compound, symmetry, system, method, remark, result
Bi2Ge2S5, #62, -, r2SCAN+rVV10, -, atomic volume 23 Å³ per atom
FePdF6, #15, -, r2SCAN+U, the magnetic order is undecided, largest local moment 4.06 Bohr magnetons; saturation magnetization 0.00 T; FM stabilisation energy against the most favourable competing order -30.1 meV per magnetic atom
HgCdPoTe, #55, non-spin-polarized, r2SCAN+rVV10, -, atomic volume 35 Å³ per atom
BaMo2TcO9, #164, -, r2SCAN+U, -, ΔE_f -2.1 eV atom⁻¹
AgCuInGaS4, #82, -, r2SCAN, -, B_0 71 GPa
AlPO4, Pnma, (110) surface, r2SCAN, -, VBM depth below vacuum 7.8 eV
Ca4Ni3CoSi8O24, #3, -, r2SCAN+U, -, shear modulus of elasticity 68 GPa; modulus of elasticity in tension 172 GPa
Ba2Sr2Ca(BO3)3Cl, C2221, -, r2SCAN, -, ρ 4.27 g/cm³; formation energy ΔE_cp relative to the most competing phases 28 meV atom⁻¹; energy of cohesion 6.13 eV atom⁻¹
Zn2OTe, I-42d, -, r2SCAN+rVV10, -, net spin moment 0.0 μB per atom
Cu2Pd3Te4, #14, -, r2SCAN+rVV10, -, ρ 8.64 g/cm³; formation energy ΔE_cp relative to the most competing phases 61 meV atom⁻¹; energy of cohesion 3.73 eV atom⁻¹; density of states at the Fermi level 0.19 per eV per atom
LiNi5CoO8, #71, -, r2SCAN+U, -, B_0 176 GPa
SrBi5O9, #1, -, a test of r2SCAN+rVV10's magnetic order (no splitting calculated), not an altermagnet, HSE06-calculated average altermagnetic (AM) splitting of opposite-spin bands 0.000 eV
Zn2ScAlSeS4, R3m, (0001) surface, r2SCAN+rVV10, may be polar, E_surf 0.6 J/m²
MnV4O5, #12, -, r2SCAN+U, -, atomic volume 10 Å³ per atom
RbNaRuO4, P-6c2, -, r2SCAN, -, atomic volume 15 Å³ per atom
alpha-Sr2VO4, -, -, HSE06, -, ΔE_f -2.9 eV atom⁻¹